Formula, System, Functional, Remark, Result
amorphous InGaO_x (In/Ga = 1/5), "O atom (bonded to 1 In and 2 Ga; 3.03 Å from the defect) at an O vacancy (charge 0; the missing O was bonded to 1 In and 2 Ga; nearest metals In at 1.4 Å, Ga at 1.5 Å, Ga at 2.5 Å, In at 3.4 Å and Ga at 3.6 Å)", r2SCAN meta-GGA, such values missed their lab check; a learned potential made the glass, nuclear quadrupole coupling constant C_Q of ¹⁷O 5.96 MHz; EFG asymmetry parameter η 0.48
low-density non-crystalline InGaZnO4 (mass density 5.24 g/cm³), "O atom (bonded to 1 In, 2 Ga and 1 Zn; to 1 In and 2 Ga without the defect; 2.95 Å from the defect) at an O vacancy with one H 4.2 Å away (charge -1; as H on metal; the missing O was bonded to 2 In and 1 Zn; the metals nearest to the vacant site are In at 1.6 Å, In at 1.8 Å, Zn at 2.2 Å, Zn at 2.6 Å and In at 3.4 Å)", LAK on r2SCAN geometries, "such values missed their lab check; a learned potential made the glass; metals trap two of the electrons, and in HSE06 such forms are almost never as stable as charge +1", nuclear quadrupole coupling constant C_Q of ¹⁷O -3.12 MHz
amorphous InGaO_x (In/Ga = 2/1), "O atom (bonded to 1 In and 2 Ga; to 2 In and 2 Ga without the defect; 2.74 Å from the defect) at interstitial H (charge -1; as H on metal; nearest metals In at 1.8 Å, In at 2.0 Å, Ga at 2.4 Å, Ga at 3.3 Å and Ga at 3.6 Å)", HSE06 on r2SCAN geometries, such values missed their lab check; a learned potential made the glass; usually not the lowest form at this charge, nuclear quadrupole coupling constant C_Q of ¹⁷O 5.55 MHz
amorphous In-Ga-Zn oxide (In:Ga:Zn = 5:1:3), "O atom (bonded to 2 In, 1 Ga and 1 Zn; 3.11 Å from the defect) at an O vacancy (charge +2; the missing O was bonded to 2 In and 1 Ga; nearest metals In at 1.4 Å, In at 2.5 Å, Zn at 2.9 Å, Ga at 3.0 Å and Zn at 3.3 Å)", r2SCAN meta-GGA, "such values missed their lab check; a learned potential made the glass; includes a lasting rearrangement of the glass; the sign means little, as η is near 1", nuclear quadrupole coupling constant C_Q of ¹⁷O -3.73 MHz; EFG asymmetry parameter η 0.96
amorphous In-Zn oxide (In:Zn = 1:5), "O atom (bonded to 2 In and 2 Zn; 2.91 Å from the defect) at interstitial H (charge -1; as H on metal; nearest metals In at 1.8 Å, Zn at 2.7 Å, In at 2.8 Å, Zn at 2.9 Å and Zn at 2.9 Å)", r2SCAN meta-GGA, such values missed their lab check; a learned potential made the glass; usually not the lowest form at this charge; includes a lasting rearrangement of the glass, nuclear quadrupole coupling constant C_Q of ¹⁷O -3.06 MHz; EFG asymmetry parameter η 0.49
amorphous In-Zn oxide (In:Zn = 2:1), "O atom (bonded to 4 In; 3.68 Å from the defect) at an O vacancy with one H 4.4 Å away (charge -1; as H on metal; the missing O was bonded to 2 In and 2 Zn; the metals nearest to the vacant site are In at 1.8 Å, In at 2.0 Å, Zn at 2.2 Å, Zn at 3.2 Å and In at 3.5 Å)", HSE06 on r2SCAN geometries, "such values missed their lab check; a learned potential made the glass; the structure isn't a minimum in HSE06; it may ionize in a larger cell; metals trap two of the electrons, and in HSE06 such forms are almost never as stable as charge +1", nuclear quadrupole coupling constant C_Q of ¹⁷O 1.92 MHz
amorphous GaZnO_x (Ga/Zn = 2/1), "O atom (bonded to 3 Ga and 1 Zn; 3.18 Å from the defect) at interstitial H (charge -1; as a hydroxyl; nearest metals Ga at 2.4 Å, Ga at 2.5 Å, Ga at 2.6 Å, Ga at 2.8 Å and Zn at 3.0 Å)", HSE06 on r2SCAN geometries, such values missed their lab check; a learned potential made the glass; metals trap two of the electrons; includes a lasting rearrangement of the glass, nuclear quadrupole coupling constant C_Q of ¹⁷O 2.70 MHz
In2O3 (amorphous), "O atom (bonded to 3 In; 2.80 Å from the defect) at an O vacancy holding two H (charge +2; as one H on metal and a hydroxyl; the missing O was bonded to 3 In; nearest metals In at 2.2 Å, In at 2.3 Å, In at 2.4 Å, In at 3.2 Å and In at 3.2 Å)", LAK on r2SCAN geometries, such values missed their lab check; a learned potential made the glass, nuclear quadrupole coupling constant C_Q of ¹⁷O 5.67 MHz
amorphous InGaO_x (In/Ga = 1/1), "O atom (bonded to 1 In and 2 Ga; to 2 In and 2 Ga without the defect; 2.51 Å from the defect) at an O vacancy (charge +2; the missing O was bonded to 3 In and 1 Ga; nearest metals In at 2.3 Å, Ga at 2.4 Å, In at 2.6 Å, In at 2.8 Å and In at 3.8 Å)", HSE06 on r2SCAN geometries, such values missed their lab check; a learned potential made the glass, nuclear quadrupole coupling constant C_Q of ¹⁷O 3.96 MHz
"In-Ga-Zn oxide (amorphous, 3:1:1 metal atomic ratio)", "O atom (bonded to 2 In and 1 Zn; 3.28 Å from the defect) at an O vacancy holding one H (charge +1; as H on metal; the missing O was bonded to 2 In and 2 Zn; nearest metals Zn at 1.9 Å, Zn at 1.9 Å, In at 2.1 Å, In at 2.5 Å and Zn at 3.7 Å)", HSE06 on r2SCAN geometries, such values missed their lab check; a learned potential made the glass, nuclear quadrupole coupling constant C_Q of ¹⁷O 3.74 MHz
amorphous InGaO_x (In/Ga = 3/1), "O atom (bonded to 2 In and 2 Ga at 1.84 to 2.43 Å), quenched structure 7, no defects", r2SCAN with semicore states, such values missed their lab check; a learned potential made the glass, nuclear quadrupole coupling constant C_Q of ¹⁷O -3.77 MHz
amorphous GaZnO_x (Ga/Zn = 5/1), "O atom (bonded to 2 Ga and 1 Zn; 3.23 Å from the defect) at an O vacancy (charge +2; the missing O was bonded to 3 Ga; nearest metals Ga at 1.7 Å, Ga at 2.4 Å, Ga at 2.7 Å, Ga at 2.9 Å and Ga at 3.2 Å)", HSE06 on r2SCAN geometries, such values missed their lab check; a learned potential made the glass, nuclear quadrupole coupling constant C_Q of ¹⁷O 5.48 MHz
"In-Ga-Zn oxide (amorphous, 2:3:1 metal atomic ratio)", "O atom (bonded to 1 In and 2 Ga at 1.82 to 2.12 Å), quenched structure 5, no defects", r2SCAN with semicore states, such values missed their lab check; a learned potential made the glass, nuclear quadrupole coupling constant C_Q of ¹⁷O 5.29 MHz
amorphous InZnO_x (In/Zn = 1/1), "O atom (bonded to 1 In and 3 Zn; 2.98 Å from the defect) at an O vacancy (charge +2; the missing O was bonded to 4 In; nearest metals In at 2.2 Å, In at 2.3 Å, In at 2.4 Å, In at 2.8 Å and Zn at 3.2 Å)", HSE06 on r2SCAN geometries, such values missed their lab check; a learned potential made the glass, nuclear quadrupole coupling constant C_Q of ¹⁷O -1.07 MHz
"In-Ga-Zn oxide (amorphous, 1:4:1 metal atomic ratio)", "O atom (bonded to 1 In, 2 Ga and 1 Zn; 3.83 Å from the defect) at an O vacancy holding two H (charge +2; as one H on metal and a hydroxyl; the missing O was bonded to 1 In, 1 Ga and 1 Zn; nearest metals Ga at 2.1 Å, Zn at 2.2 Å, In at 2.7 Å, Ga at 2.8 Å and Zn at 3.1 Å)", HSE06 on r2SCAN geometries, such values missed their lab check; a learned potential made the glass, nuclear quadrupole coupling constant C_Q of ¹⁷O 2.57 MHz
"In-Ga-Zn oxide (amorphous, 3:2:1 metal atomic ratio)", "O atom (bonded to 3 In and 1 Ga; 3.17 Å from the defect) at an O vacancy (charge +2; the missing O was bonded to 1 In and 2 Ga; nearest metals In at 2.2 Å, Ga at 2.4 Å, Ga at 3.2 Å, In at 3.7 Å and Ga at 3.8 Å)", LAK on r2SCAN geometries, such values missed their lab check; a learned potential made the glass, nuclear quadrupole coupling constant C_Q of ¹⁷O 1.41 MHz
"In-Ga-Zn oxide (amorphous, 2:1:1 metal atomic ratio)", "O atom (bonded to 1 In and 2 Ga; 3.71 Å from the defect) at an O vacancy holding two H (charge 0; as two H on metals; the missing O was bonded to 1 In, 2 Ga and 1 Zn; nearest metals Ga at 1.7 Å, Zn at 1.8 Å, In at 2.2 Å, Ga at 3.1 Å and In at 3.7 Å)", r2SCAN meta-GGA, such values missed their lab check; a learned potential made the glass, nuclear quadrupole coupling constant C_Q of ¹⁷O -4.47 MHz; EFG asymmetry parameter η 0.69
amorphous GaZnO_x (Ga/Zn = 1/1), "O atom (bonded to 2 Ga and 1 Zn; 2.84 Å from the defect) at an O vacancy (charge 0; the missing O was bonded to 2 Ga and 1 Zn; nearest metals Ga at 1.5 Å, Ga at 1.6 Å, Zn at 2.3 Å, Zn at 3.3 Å and Ga at 3.6 Å)", LAK on r2SCAN geometries, such values missed their lab check; a learned potential made the glass, nuclear quadrupole coupling constant C_Q of ¹⁷O 3.74 MHz
"In-Ga-Zn oxide (amorphous, 10:1:1 metal atomic ratio)", "O atom (bonded to 3 In; 3.66 Å from the defect) at interstitial H (charge -1; as H on metal; nearest metals In at 1.8 Å, Ga at 2.3 Å, In at 2.9 Å, In at 2.9 Å and In at 3.7 Å)", HSE06 on r2SCAN geometries, such values missed their lab check; a learned potential made the glass; usually not the lowest form at this charge, nuclear quadrupole coupling constant C_Q of ¹⁷O 5.19 MHz
amorphous InGaO_x (In/Ga = 1/2), "O atom (bonded to 4 Ga; 3.44 Å from the defect) at interstitial H (charge +1; as a hydroxyl; nearest metals Ga at 2.4 Å, Ga at 2.5 Å, In at 3.0 Å, Ga at 3.2 Å and Ga at 3.3 Å)", HSE06 on r2SCAN geometries, such values missed their lab check; a learned potential made the glass; includes a lasting rearrangement of the glass, nuclear quadrupole coupling constant C_Q of ¹⁷O 3.20 MHz
"In-Ga-Zn oxide (amorphous, 1:1:2 metal atomic ratio)", "O atom (bonded to 2 In and 2 Zn; 3.44 Å from the defect) at an O vacancy (charge +2; the missing O was bonded to 2 In and 1 Ga; nearest metals In at 2.3 Å, In at 2.3 Å, Ga at 3.2 Å, Ga at 3.3 Å and Ga at 3.3 Å)", r2SCAN meta-GGA, such values missed their lab check; a learned potential made the glass; includes a lasting rearrangement of the glass, nuclear quadrupole coupling constant C_Q of ¹⁷O -2.38 MHz; EFG asymmetry parameter η 0.32
amorphous In-Ga-Zn oxide (In:Ga:Zn = 1:3:2), "O atom (bonded to 1 In and 2 Ga; 2.64 Å from the defect) at an O vacancy holding one H (charge -1; as H on metal; the missing O was bonded to 2 In, 1 Ga and 1 Zn; nearest metals Ga at 2.1 Å, In at 2.2 Å, Zn at 2.2 Å, In at 2.4 Å and Zn at 3.2 Å)", LAK on r2SCAN geometries, "such values missed their lab check; a learned potential made the glass; it may ionize in a larger cell; metals trap two of the electrons, and in HSE06 such forms are almost never as stable as charge +1", nuclear quadrupole coupling constant C_Q of ¹⁷O 5.69 MHz
amorphous GaZnO_x (Ga/Zn = 1/5), "O atom (bonded to 1 Ga and 2 Zn; 3.62 Å from the defect) at an O vacancy holding one H (charge -1; as H on metal; the missing O was bonded to 1 Ga and 3 Zn; nearest metals Ga at 1.6 Å, Zn at 1.8 Å, Zn at 2.1 Å, Zn at 2.7 Å and Ga at 3.2 Å)", HSE06 on r2SCAN geometries, "such values missed their lab check; a learned potential made the glass; metals trap two of the electrons, and in HSE06 such forms are almost never as stable as charge +1", nuclear quadrupole coupling constant C_Q of ¹⁷O 3.98 MHz
amorphous In-Ga-Zn oxide (In:Ga:Zn = 1:2:1), "O atom (bonded to 1 In, 1 Ga and 1 Zn; 2.19 Å from the defect) at interstitial H (charge +1; as a hydroxyl; nearest metals Ga at 2.5 Å, Ga at 2.5 Å, Zn at 2.9 Å, In at 3.0 Å and In at 3.9 Å)", r2SCAN meta-GGA, such values missed their lab check; a learned potential made the glass, nuclear quadrupole coupling constant C_Q of ¹⁷O 4.37 MHz; EFG asymmetry parameter η 0.30
amorphous InZnO_x (In/Zn = 1/2), "O atom (of a hydroxyl; neighbours Zn at 2.07 Å (which has 5 O), In at 2.25 Å (5 O), In at 2.26 Å (4 O); H at 0.993 Å; 0.99 Å from the defect) at interstitial H (charge -1; as a hydroxyl; nearest metals Zn at 2.4 Å, Zn at 2.4 Å, Zn at 2.4 Å, Zn at 2.4 Å and In at 2.5 Å)", LAK on r2SCAN geometries, "such values missed their lab check; a learned potential made the glass; it may ionize in a larger cell; metals trap two of the electrons, and in HSE06 such forms are almost never as stable as charge +1", nuclear quadrupole coupling constant C_Q of ¹⁷O -5.00 MHz; EFG asymmetry parameter η 0.15
amorphous InZnO_x (In/Zn = 1/3), "O atom (bonded to 1 In and 3 Zn; 3.77 Å from the defect) at an O vacancy (charge +2; the missing O was bonded to 4 Zn; nearest metals Zn at 1.8 Å, Zn at 1.9 Å, Zn at 2.0 Å, Zn at 2.1 Å and Zn at 3.0 Å)", LAK on r2SCAN geometries, such values missed their lab check; a learned potential made the glass, nuclear quadrupole coupling constant C_Q of ¹⁷O -2.48 MHz
"In-Ga-Zn oxide (amorphous, 1:3:6 metal atomic ratio)", "O atom (bonded to 2 In and 2 Zn at 1.99 to 2.16 Å), quenched structure 8, no defects", LAK on r2SCAN geometries, such values missed their lab check; a learned potential made the glass, nuclear quadrupole coupling constant C_Q of ¹⁷O -1.75 MHz
"In-Ga-Zn oxide (amorphous, 1:1:4 metal atomic ratio)", "O atom (bonded to 4 Zn; 2.94 Å from the defect) at an O vacancy (charge 0; the missing O was bonded to 2 Ga and 2 Zn; nearest metals Ga at 1.5 Å, Ga at 1.6 Å, Zn at 2.5 Å, Zn at 2.8 Å and Zn at 3.3 Å)", HSE06 on r2SCAN geometries, "such values missed their lab check; a learned potential made the glass; includes a lasting rearrangement of the glass; the sign means little, as η is near 1", nuclear quadrupole coupling constant C_Q of ¹⁷O -2.18 MHz
amorphous In-Ga-Zn oxide (In:Ga:Zn = 4:1:1), "O atom (bonded to 3 In and 1 Zn; 3.46 Å from the defect) at an O vacancy with one H 3.6 Å away (charge -1; as H on metal; the missing O was bonded to 2 In, 1 Ga and 1 Zn; the metals nearest to the vacant site are Zn at 1.8 Å, In at 1.8 Å, Zn at 2.5 Å, In at 2.7 Å and In at 3.5 Å)", LAK on r2SCAN geometries, "such values missed their lab check; a learned potential made the glass; it may ionize in a larger cell; metals trap two of the electrons, and in HSE06 such forms are almost never as stable as charge +1", nuclear quadrupole coupling constant C_Q of ¹⁷O 2.38 MHz
"In-Ga-Zn oxide (amorphous, 2:1:2 metal atomic ratio)", "O atom (bonded to 1 In and 3 Zn; 2.86 Å from the defect) at an O vacancy holding one H (charge -1; as H on metal; the missing O was bonded to 1 In, 1 Ga and 1 Zn; nearest metals Ga at 1.8 Å, Zn at 1.9 Å, Zn at 2.5 Å, In at 2.7 Å and Ga at 3.6 Å)", LAK on r2SCAN geometries, "such values missed their lab check; a learned potential made the glass; it may ionize in a larger cell; metals trap two of the electrons, and in HSE06 such forms are almost never as stable as charge +1", nuclear quadrupole coupling constant C_Q of ¹⁷O -1.38 MHz